Compound & Symmetry & System & Functional & Remark & Result & expt. \\
\hline
triclinic Na$_{2}$AgAuPb$_{2}$Se$_{4}$ & P$\bar{1}$ & - & BEEF-vdW & - & m$_{h}$* (harmonic average over directions) 0.588 m0; alloy formation enthalpy from the P2/c parent compounds NaAuPbSe$_{2}$ and NaAgPbSe$_{2}$ -2.511 meV atom⁻¹ & - \\
cubic Rb$_{2}$PdF$_{6}$ (111) & Fm$\bar{3}$m & 19.8 Å slab & HSE06 hybrid DFT & - & average distance from each atom to its closest neighbor 2.158 Å; extent of the slab's atomic coordinates along the surface normal 17.24 Å; minimum distance between any two atoms 1.900 Å & - \\
monoclinic SnPtO$_{4}$ & C2/m & 2D sheet, 3-layer slab & r2SCAN+D3(BJ) & - & IP 7.67 eV & - \\
monoclinic Sc$_{2}$CuSe & P2$_{1}$/m & sulfur substitutional on selenium ($\mathrm{S_{Se}}$), 1 of 8 replaced & HSEsol & - & DOS near E$_{F}$ (about ±0.4 eV) 0.458 states/eV per atom & - \\
cinnabar CdTe & P3121 & P substituting for Cd, 1 in 12 & DFT (PBEsol) & - & cell parameter a 4.437 Å; cell length c 10.33 Å; average distance from the impurity site to the 4 nearest atoms 2.849 Å; relative change in volume per atom -3.115 % & - \\
monoclinic CaMnF$_{6}$ (010) & C2/m & 14.3 Å slab & TM & - & calculated VBM–CBM gap 1.35 eV & - \\
monoclinic Nb$_{6}$C$_{5}$ & - & - & HSE06 hybrid DFT & - & DOS near E$_{F}$ (about ±0.4 eV) 0.284 states/eV per atom & - \\
trigonal Pb$_{2}$CdS$_{3}$ & P$\bar{3}$m1 & tellurium substitutional on sulfur ($\mathrm{Te_{S}}$) (next to 3 Cd and 3 Pb), 1 of 27 replaced & DFT (PBEsol) & - & calculated width of the largest electronic gap close to E$_{F}$ 0.602 eV; calculated energy separation between the highest filled and lowest empty states 0.602 eV & - \\
tetragonal RuPtNi$_{2}$Al$_{4}$ & P4mm & - & SevenNet-l3i5 (machine-learned potential) & - & enthalpy of formation -0.79 eV atom⁻¹ & - \\
rhombohedral Y$_{2}$Ir$_{3}$Ga & R$\bar{3}$m & neutral gallium vacancy defect ($\mathrm{v_{Ga}}$), periodic cell with 24 atoms & DFT (PBEsol) & doubtful: the average over energy may be far from the value at the Fermi level itself, and can even change the other way & DOS near E$_{F}$ (about ±0.4 eV) 0.697 states/eV per atom & - \\
triclinic AuGaTe$_{2}$ & P1 & neutral gold vacancy defect ($\mathrm{v_{Au}}$) (site 1 of 2), periodic cell with 32 atoms & rVV10 & - & mean outward relaxation of the nearest neighbours around the defect -0.285 Å; largest displacement of a host atom 0.748 Å & - \\
Hf4NbMoC6 & Amm2 & - & PET-MAD-S 1.6 (machine-learned potential) & - & K$_{0}$ 244 GPa & - \\
tetragonal MgLa$_{2}$Al & P4/mmm & zinc substitutional on aluminum ($\mathrm{Zn_{Al}}$), 1 of 8 replaced & AM05 & doubtful: it includes the strain energy of another functional's geometry & substitutional energy 0.11 eV & - \\
hexagonal Ca$_{2}$Mg$_{2}$CuP$_{3}$ & P6$_{3}$/mmc & neutral phosphorus vacancy defect ($\mathrm{v_{P}}$) (7-fold site), 48-atom supercell, elemental reference states & SevenNet-l3i5+D3(BJ) (machine-learned potential) & - & defect formation enthalpy ΔH$_{f}$ 3.68 eV & - \\
tetragonal Ag$_{2}$CuAlSe$_{4}$ & I$\bar{4}$ & neutral antisite selenium on the silver sublattice ($\mathrm{Se_{Ag}}$) (site 1 of 2), periodic cell with 32 atoms & r2SCAN meta-GGA & - & mean outward relaxation of the nearest neighbours around the defect 0.048 Å; largest displacement of a host atom 0.080 Å & - \\
tetragonal SrCu$_{2}$SiS$_{4}$ & I$\bar{4}$2m & bismuth substitutional on silicon ($\mathrm{Bi_{Si}}$), 1 of 4 replaced & DFT (PBEsol) & - & calculated width of the largest electronic gap close to E$_{F}$ 1.093 eV; calculated energy separation between the highest filled and lowest empty states 0.000 eV & undoped SrCu2SiS4 (trigonal): band gap = 3.04 eV \\